Task: estimate the r²SCAN result for orthorhombic LaNi2In5 (Immm, No. 71).
Answer: electrons per atom (filled shells, La 5d) 2.0, band centre from the Fermi level (filled shells, La 5d) -2.20 eV, electrons per atom (filled shells, La 4f) 0.2, band centre from the Fermi level (filled shells, La 4f) -1.29 eV, electrons per atom (filled shells, Ni 3d) 8.9 and band centre from the Fermi level (filled shells, Ni 3d) -1.82 eV

Q: What does r2SCAN+rVV10 give for orthorhombic RbMgNpTe3 (Cmcm, No. 63)?
A: The electrons per atom (filled shells, Rb 4p) is 6.0, the band centre from the valence band top (filled shells, Rb 4p) is -11.80 eV, the electrons per atom (filled shells, Np 6d) is 2.0, the electrons per atom (filled shells, Np 5f) is 4.2, the band centre from the valence band top (filled shells, Np 5f) is -0.83 eV and the electrons per atom (filled shells, Te 5s) is 1.8.

Q: What does r²SCAN give for orthorhombic Rh2IrO6 (Pnnm, No. 58)?
A: The electrons per atom (filled shells, Rh 4d) is 7.1, the band centre from the Fermi level (filled shells, Rh 4d) is -3.10 eV, the electrons per atom (filled shells, Ir 5d) is 6.5, the band centre from the Fermi level (filled shells, Ir 5d) is -3.82 eV, the electrons per atom (filled shells, O 2p) is 4.8 and the band centre from the Fermi level (filled shells, O 2p) is -4.65 eV.

Task: estimate the r²SCAN result for tetragonal Nb5Ga2Sb (I4/mcm, No. 140).
Answer: electrons per atom (filled shells, Sb 5s) 1.3, band centre from the Fermi level (filled shells, Sb 5s) -10.89 eV, electrons per atom (filled shells, Sb 5p) 3.3 and band centre from the Fermi level (filled shells, Sb 5p) -4.34 eV

Q: What does r²SCAN give for trigonal NbV8W3 (P3m1, No. 156)?
A: The electrons per atom (filled shells, Nb 4d) is 4.3, the band centre from the Fermi level (filled shells, Nb 4d) is -2.04 eV, the electrons per atom (filled shells, V 3d) is 4.0, the band centre from the Fermi level (filled shells, V 3d) is -1.75 eV, the electrons per atom (filled shells, W 5d) is 4.9 and the band centre from the Fermi level (filled shells, W 5d) is -2.28 eV.

Q: What does r²SCAN give for trigonal Cs3V5O14 (P31m, No. 157)?
A: The electrons per atom (filled shells, Cs 5p) is 6.0, the band centre from the valence band top (filled shells, Cs 5p) is -5.81 eV, the electrons per atom (filled shells, V 3d) is 2.9, the band centre from the valence band top (filled shells, V 3d) is -3.24 eV, the electrons per atom (filled shells, O 2p) is 4.8 and the band centre from the valence band top (filled shells, O 2p) is -2.19 eV.

Task: estimate the r2SCAN+rVV10 result for triclinic Sn2P2O7 (P-1, No. 2).
Answer: electrons per atom (filled shells, O 2p) 5.0 and band centre from the valence band top (filled shells, O 2p) -4.25 eV

Task: estimate the r2SCAN+rVV10 result for monoclinic C16H16Cl2O2Sn (Cc, No. 9).
Answer: electrons per atom (filled shells, Sn 5s) 1.1, band centre from the valence band top (filled shells, Sn 5s) -6.09 eV, electrons per atom (filled shells, Sn 5p) 1.5, band centre from the valence band top (filled shells, Sn 5p) -2.58 eV, electrons per atom (filled shells, H 1s) 0.7 and band centre from the valence band top (filled shells, H 1s) -4.80 eV